Calculations on an O atom (neighbours Ga at 1.75 Å (which has 3 O), Zn at 1.98 Å (5 O), Zn at 2.01 Å (4 O); 3.06 Å from the defect) at an O vacancy (charge +2; the missing O was bonded to 2 Ga and 1 Zn; nearest metals Ga at 2.3 Å, Ga at 2.8 Å, Zn at 3.4 Å and In at 4.0 Å) in underdense amorphous InGaZnO4 of density 5.24 g/cm³ with r2SCAN meta-GGA (remark: such values missed their lab check; a learned potential made the glass) yield a ¹⁷O QCC (C_Q) of -5.49 MHz and an EFG asymmetry parameter η of 0.76.